DFT (r2SCAN) predicts that La3TiAl2O9 [P-3m1] (+1.5% biaxial strain in the (11-20) plane) has a lattice constant a of 5.470 Å, a length of lattice vector c of 6.747 Å, a crystal density of 6.391 g/cm³, an average nearest-neighbour interatomic distance of 2.052 Å, a shortest bond length from Al to its first coordination sphere of 1.879 Å and a longest Al bond length in the first coordination shell of 1.931 Å.
DFT (r2SCAN) predicts that L12 Au₃Cu (-1% biaxial strain in the (111) plane) has a lattice constant a of 4.005 Å, a crystal density of 16.92 g/cm³, an average nearest-neighbour interatomic distance of 2.810 Å, a shortest bond length from Cu to its first coordination sphere of 2.810 Å, a longest Cu bond length in the first coordination shell of 2.854 Å and an ε⊥ (normal to the (111) plane) of 1.357 %. When unstrained Au3Cu (cubic, ordered, Pm-3m) is measured, a = 3.98 Å.
DFT (PBEsol) predicts that CoPt₂Ni [No. 123] has a lattice constant a of 2.667 Å, a length of lattice vector c of 7.236 Å, a crystal density of 16.38 g/cm³ and an average nearest-neighbour interatomic distance of 2.609 Å.
DFT (r2SCAN) gives ScZr₂Rh₄Zn [No. 166] a lattice constant a of 4.514 Å, a length of lattice vector c of 22.19 Å, a crystal density of 8.965 g/cm³, an average nearest-neighbour interatomic distance of 2.728 Å, a shortest bond length from Zn to its first coordination sphere of 2.779 Å and a longest Zn bond length in the first coordination shell of 3.129 Å.